r²SCAN gives orthorhombic CuHgTeI (space group Pna2<sub>1</sub>) a magnetic moment of 0.0 Bohr magnetons per atom.